Computed values

According to r2SCAN+rVV10, BaRuInP in P4/nmm has a number of electrons in occupied 5p states per In atom of 2.2, an occupied In 5p band center relative to the Fermi level of -2.57 eV, a number of electrons in occupied 3p states per P atom of 3.8 and an occupied P 3p band center relative to the Fermi level of -4.34 eV. At the DFT-r2SCAN level, Mn3ZnCN in P-3m1 shows a number of electrons in occupied 3d states per Mn atom of 5.5, an occupied Mn 3d band center relative to the Fermi level of -3.25 eV, a number of electrons in occupied 3d states per Zn atom of 10, an occupied Zn 3d band center relative to the Fermi level of -7.42 eV, a number of electrons in occupied 2p states per C atom of 3.4 and an occupied C 2p band center relative to the Fermi level of -4.65 eV.